First-principles data

[DFT-PBEsol] cubic BAs (space group F-43m), F on As's site, neutral, F relaxed off the site (remark: from a small supercell, whose images affect the defect strongly): interatomic distance between F and the closest of the boron atoms neighboring it or its unrelaxed position = 1.42 Å, radial force constant for the shortest F–B contact (counting B atoms neighbouring F or its unrelaxed site) = 17.8 eV/Å², d(F–B) for the 2nd–4th closest B neighboring F or its starting site = 2.58 Å, longitudinal spring constant between fluorine and its 2nd through 4th nearest boron atoms among the neighbors of its relaxed and initial positions = 0.1 eV/Å²